Calculated properties

elementary step CH3NC(CH3)O* + * → CH3C(O)NCH2* + H* on Ir(111) / harmonic transition-state theory on optB88-vdW//rev-vdW-DF2 (remark: the same calculation in rev-vdW-DF2 missed its lab check on barriers) / log10 of the forward rate constant in s⁻¹ (200 °C) 3.7 / log10 of the forward rate constant in s⁻¹ (300 °C) 5.2 / log10 of the forward rate constant in s⁻¹ (400 °C) 6.3 / log10 of the backward rate constant in s⁻¹ (300 °C, per site at unit coverages) 4.9
reaction Ru(acac)(CO)* → Ru(acac)* + CO* on Al-terminated RuAl(100), acac: acetylacetonate / harmonic transition-state theory on RPBE//rev-vdW-DF2 (remark: the saddle has no imaginary mode on a rigid slab; the barrier may be too low, as DFT didn't follow the whole path) / log10 of the forward rate constant in s⁻¹ (200 °C) -12.4 / log10 of the forward rate constant in s⁻¹ (300 °C) -8.1 / log10 of the forward rate constant in s⁻¹ (400 °C) -5.1 / log10 of the backward rate constant in s⁻¹ (300 °C, per site at unit coverages) 0.0
reaction cyclo[CCCHCHCH]* → CCHCHCHC* on Sc/Si-terminated ScSi(010) (axes c < a < b) / harmonic transition-state theory on optB88-vdW//rev-vdW-DF2 (remark: the same calculation in rev-vdW-DF2 missed its lab check on barriers) / log10 of the forward rate constant in s⁻¹ (200 °C) 3.2 / log10 of the forward rate constant in s⁻¹ (300 °C) 4.9 / log10 of the forward rate constant in s⁻¹ (400 °C) 6.2 / log10 of the backward rate constant in s⁻¹ (300 °C) 8.9
elementary step CH2C(C)O* + O* → CHC(C)O* + OH* on Mo(110) / harmonic transition-state theory on r2SCAN+rVV10//rev-vdW-DF2 (remark: the same calculation in rev-vdW-DF2 missed its lab check on barriers) / log10 of the forward rate constant in s⁻¹ (200 °C, per site at unit coverages) -4.8 / log10 of the forward rate constant in s⁻¹ (300 °C, per site at unit coverages) -1.7 / log10 of the forward rate constant in s⁻¹ (400 °C, per site at unit coverages) 0.5 / log10 of the backward rate constant in s⁻¹ (300 °C, per site at unit coverages) 8.1
elementary step CH3C(CH2)CH3* + * → CH3C(CH)CH3* + H* on Ru(0001) / harmonic transition-state theory on RPBE//rev-vdW-DF2 / log10 of the forward rate constant in s⁻¹ (200 °C) 11.3 / log10 of the forward rate constant in s⁻¹ (300 °C) 11.6 / log10 of the forward rate constant in s⁻¹ (400 °C) 11.8 / log10 of the backward rate constant in s⁻¹ (300 °C, per site at unit coverages) 7.8 / log10 of the reaction probability per collision from the gas (300 °C) -4.6
surface reaction AlH(CH3)2I* → AlH(CH3)2* + I* on the Al-terminated γ-TiAl(110) surface / harmonic transition-state theory on rev-vdW-DF2 (remark: this method missed its lab check on barriers; an adsorbate has partly split; only an estimate, as no saddle converged) / log10 of the forward rate constant in s⁻¹ (200 °C) 9.8 / log10 of the forward rate constant in s⁻¹ (300 °C) 10.3 / log10 of the forward rate constant in s⁻¹ (400 °C) 10.6
the reaction cyclo[C(O)CCHCH2CCHCHCH2]* → cyclo[CCCH2CHCHCCH2CH]* + O* on Rh(211) / harmonic transition-state theory on RPBE//rev-vdW-DF2 / log10 of the forward rate constant in s⁻¹ (200 °C) 3.7 / log10 of the forward rate constant in s⁻¹ (300 °C) 5.3 / log10 of the forward rate constant in s⁻¹ (400 °C) 6.4 / log10 of the backward rate constant in s⁻¹ (300 °C, per site at unit coverages) 4.1
decomposition of chemisorbed or physisorbed CH2OH to surface-bound HCHO and H on Hf/N-terminated HfN(100) / harmonic transition-state theory on RPBE//rev-vdW-DF2 (remark: the program warned about an electronic state) / log10 of the forward rate constant in s⁻¹ (200 °C) 5.9 / log10 of the forward rate constant in s⁻¹ (300 °C) 7.0 / log10 of the forward rate constant in s⁻¹ (400 °C) 7.7 / log10 of the backward rate constant in s⁻¹ (300 °C, per site at unit coverages) -2.6
the reaction NH2* + O* → NH* + OH* on Si-terminated NbSi2(10-12) / harmonic transition-state theory on optB88-vdW//rev-vdW-DF2 (remark: the same calculation in rev-vdW-DF2 missed its lab check on barriers; the surface itself rearranges; the barrier may be too low, as DFT didn't follow the whole path) / log10 of the forward rate constant in s⁻¹ (200 °C, per site at unit coverages) 0.3 / log10 of the forward rate constant in s⁻¹ (300 °C, per site at unit coverages) 2.4 / log10 of the forward rate constant in s⁻¹ (400 °C, per site at unit coverages) 4.0 / log10 of the backward rate constant in s⁻¹ (300 °C, per site at unit coverages) 6.3
scission of surface-bound CCC into surface-bound C2 and a carbon adatom on the Al termination of Al3Ta(110) / harmonic transition-state theory on optB88-vdW//rev-vdW-DF2 (remark: the same calculation in rev-vdW-DF2 missed its lab check on barriers; the surface itself rearranges) / log10 of the forward rate constant in s⁻¹ (200 °C) -17.1 / log10 of the forward rate constant in s⁻¹ (300 °C) -11.8 / log10 of the forward rate constant in s⁻¹ (400 °C) -8.1 / log10 of the backward rate constant in s⁻¹ (300 °C, per site at unit coverages) 6.0
decomposition of chemisorbed or physisorbed Al(CH3)2BrCl to surface-bound Al(CH3)2Br and Cl on Al/Sc-terminated Al3Sc(111) / harmonic transition-state theory on RPBE//rev-vdW-DF2 / log10 of the forward rate constant in s⁻¹ (200 °C) 9.6 / log10 of the forward rate constant in s⁻¹ (300 °C) 10.0 / log10 of the forward rate constant in s⁻¹ (400 °C) 10.4 / log10 of the backward rate constant in s⁻¹ (300 °C, per site at unit coverages) 8.5
reaction cyclo[CH2CH2CH2CHCHCH]* → chd* + H* on Si-terminated Mo3Si(110), chd: 1,3-cyclohexadiene / harmonic transition-state theory on RPBE//rev-vdW-DF2 / log10 of the forward rate constant in s⁻¹ (200 °C) 0.5 / log10 of the forward rate constant in s⁻¹ (300 °C) 2.6 / log10 of the forward rate constant in s⁻¹ (400 °C) 4.1 / log10 of the backward rate constant in s⁻¹ (300 °C, per site at unit coverages) 8.0
elementary step BHCl2* + * → BCl2* + H* on W(110) / harmonic transition-state theory on RPBE//rev-vdW-DF2 / log10 of the forward rate constant in s⁻¹ (200 °C) 9.0 / log10 of the forward rate constant in s⁻¹ (300 °C) 9.9 / log10 of the forward rate constant in s⁻¹ (400 °C) 10.5 / log10 of the backward rate constant in s⁻¹ (300 °C, per site at unit coverages) 10.0 / log10 of the reaction probability per collision from the gas (300 °C) 0.0
splitting of molecularly adsorbed O2 into 2 O adatoms on Co/Si-terminated CoSi2(110) / harmonic transition-state theory on r2SCAN+rVV10//rev-vdW-DF2 (remark: the same calculation in rev-vdW-DF2 missed its lab check on barriers; it probably has a faster way to split) / log10 of the forward rate constant in s⁻¹ (200 °C) 12.3 / log10 of the forward rate constant in s⁻¹ (300 °C) 12.5 / log10 of the forward rate constant in s⁻¹ (400 °C) 12.6 / log10 of the backward rate constant in s⁻¹ (300 °C, per site at unit coverages) -27.1 / log10 of the reaction probability per collision from the gas (300 °C) 0.0
MoO(OH)Cl2* dissociation to Mo(OH)Cl2* and O* on the Mo/N termination of β-Mo2N(001) / harmonic transition-state theory on optB88-vdW//rev-vdW-DF2 (remark: the same calculation in rev-vdW-DF2 missed its lab check on barriers; the program warned about an electronic state) / log10 of the forward rate constant in s⁻¹ (200 °C) -3.2 / log10 of the forward rate constant in s⁻¹ (300 °C) -0.2 / log10 of the forward rate constant in s⁻¹ (400 °C) 1.8 / log10 of the backward rate constant in s⁻¹ (300 °C, per site at unit coverages) 7.7
reaction Mo(PF3)6* → Mo(PF3)5* + PF3* on Si-terminated tetragonal MoSi2(112) precovered with 15.7 Si per nm², 1.65 nm² cell / harmonic transition-state theory on RPBE//rev-vdW-DF2 (remark: the surface itself rearranges; the layer rearranges into a lower form than its reference; the search may have missed a lower arrangement of the layer; the layer is metastable) / log10 of the forward rate constant in s⁻¹ (200 °C) -2.2 / log10 of the forward rate constant in s⁻¹ (300 °C) 0.5 / log10 of the forward rate constant in s⁻¹ (400 °C) 2.4 / log10 of the backward rate constant in s⁻¹ (300 °C, per site at unit coverages) 3.2 / log10 of the reaction probability per collision from the gas (300 °C) -16.3